CaCuW$_2$O$_8$ (P$\bar{1}$), $\mathrm{F_{O}}$ center (site 4 of 4), 1 in 32 / r²SCANh (remark: doubtful) / computed max. energy gap near E$_F$: 1.784 eV